We ran DFT-HSE06 on the As–H complex (As_Ga–H_i) in gallium arsenide (charge 0, spin 1/2, about C3v symmetry, nucleus: Ga with 4 As at 2.45 to 2.46 Å, 6.05 Å from the atom with the most spin, mean of 6 alike) (remark: this charge is never the stable one) and found that its net spin within the atom's Voronoi cell is 0.006 electrons, its net s-electron spin within the atom's projector augmented-wave sphere is 0.002 electrons and its spin-up minus spin-down p occupation in the atom's PAW sphere is 0.003 electrons. We ran r2SCAN ΔSCF on a Ga atom (neighbours O at 1.83, 1.83, 1.86 and 1.95 Å; nearest metal Ga at 2.75 Å; 3.12 Å from the defect) at an O vacancy (charge +2; the missing O was bonded to 3 Ga; nearest metals Ga at 2.2 Å, Ga at 2.6 Å, Ga at 2.9 Å, Ga at 3.1 Å and Ga at 3.1 Å) in amorphous oxide of In and Ga in the atomic ratio 1:5 (remark: not checked against measurements; a learned potential made the glass; without the cell's charged background, about 0.2 eV higher per unit of positive charge) and found that its Ga 2p core-level binding energy shift relative to the Ga average in the defect-free film is 1.09 eV. We ran r2SCAN-D4//ωB97X-D3(BJ) on gaseous BH(AsH3) (name: (arsine)hydridoboron) (remark: not checked against measurements; a ground state's spin is unsure; a species has a lower, rearranged form; the neutral has a lower form; this method's vertical and adiabatic electronic energies are in an impossible order, so at least one is poor) and found that its adiabatic EA (anion rearranges during geometry optimization) is 3.61 eV. We ran DD-PBE0 on HSE06 geometries on the F–Y complex (FO–YHf) in hafnon (hafnium silicate) (charge +1, spin 1/2, about Cs symmetry, nucleus: Hf with 8 O at 2.04 to 2.27 Å, 2.27 Å from the atom with the most spin) and found that its net spin within the atom's Voronoi cell is -0.009 electrons. We ran rev-vdW-DF2 on C2H6* → 2 CH3* on Al-terminated NiAl(100) (remark: not checked against measurements) and found that its ΔE_r (each adsorbed species calculated separately) is -1.03 eV. When the band of the umbrella of CH3 bonded to Si (mixed with the twist of CH2 bonded to C and N; 3 modes per cell) at the reacting site after the step O-H* + SiMe3(NC4H8) → O-SiMe2(NC4H8)* + CH4 on amorphous SiO2 with 4.1 OH per nm² (1.5 nm² cell) is calculated with r2SCAN+rVV10 (remark: not checked against measurements; one small patch, and a learned potential made the glass; the product may have lower forms), the IR band intensity per simulation cell (electric field along the surface normal) is 28 km/mol. When polar orthorhombic (Pca21) Hf0.5Zr0.5O2 with Y on 12.5% of the cation sites and compensating vacancies on 3.12% of the O sites (clamped to the polar phase's (111) plane at -2% biaxial strain, in its own lowest orientation, one quasi-random Hf14Zr14Y4O62 cell) is calculated with DFT (LDA) (remark: not checked against measurements), the shortest axis of the pseudocubic unit cell is 5.022 angstrom, the b_pc (a_pc ≤ b_pc ≤ c_pc) is 5.056 angstrom and the longest cell edge in the pseudocubic setting is 5.151 angstrom. We ran TASK on r2SCAN geometries on Zn2SnO4 (P4122) containing 7.7×10²⁰ cm⁻³ substitutional W on Sn sites (6.25% site fraction) (periodic dopants in charge state q = 0, undoped lattice parameters from r2SCAN, w/o SOC) (remark: not checked against measurements; dopant states pin the Fermi level, so the carrier count is an estimate) and found that its proportion of the CBM wavefunction residing on W is 13 % and its CBM exchange splitting ΔE_ex (minority − majority) is 0.000 eV.